Simulation summary

At the r2SCAN+rVV10 level, the band of the rock of CH3 bonded to N (mixed with the antisymmetric deformation of CH3 bonded to N; Si-N stretch of N bonded to two C and Si; the highest in wavenumber of 4 such; one mode per cell) at the reacting site after the step Hf-O-H* + SiH(NMe2)3 → Hf-O-SiH(NMe2)2* + HNMe2 (earlier: HfCl4 binds at O-H and loses Cl as HCl, then H2O replaces the grafted group's Cl with OH, releasing HCl (three times)) on α-cristobalite SiO2(101) with 4.9 single silanols per nm² (1.6 nm² cell) (remark: not checked against measurements; the product may have lower forms) shows an IR intensity per cell with the field normal to the surface of 1.0 km/mol.